Calculated properties

Compound; Space group; Case; Functional; Result
In4P3As; -; (11-20) slab, film thickness ~10 Å, {110}-oriented with respect to the parent cubic axes, N in place of the outermost As; HSEsol; electron affinity (EA) 4.1 eV
monoclinic K2AlGaSe4; No. 5; -; PET-OMat-S+D3(BJ) (machine-learned potential); cell volume per atom 29 Å³ per atom
orthorhombic lanthanum tantalate; -; Cu atom occupying a Ta lattice site, 1 of 4 replaced; hybrid DFT (HSE06); "computed max. energy gap near E_F 3.265 eV; computed highest occupied to lowest unoccupied eigenvalue gap 1.276 eV"
Tl2HfSe3; P21/m; sheet, 2 layers; r2SCAN+rVV10; hole effective mass (harmonic mean over directions) 0.430 m_0